Calculated properties

Formula  Space group  Method  Result
SrCaI4  I-4m2  r2SCAN+rVV10  ρ_calc 3.94 g/cm³; atomisation energy per atom 3.49 eV/atom
NaNi2SbO6  C2/m  r2SCAN+U  ρ_calc 4.67 g/cm³; energy relative to the most stable decomposition products 90 meV/atom
Mn2FeO6  P1  r2SCAN+U  ρ_calc 4.86 g/cm³; energy relative to the most stable decomposition products 79 meV/atom
Cs4PtI2  Pbam  GGA-PBE  ρ_calc 4.04 g/cm³; atomisation energy per atom 2.49 eV/atom